| Compound | Space group | Functional | Remark | Largest local spin magnetic moment μ_spin [μ_B] |
|---|---|---|---|---|
| cubic CoNiCuSi | F-43m | DFT (LDA) | doubtful | 0.000 |
| orthorhombic Na2NiGaF7 | Imma | DFT-r2SCAN | not the ground state | 1.756 |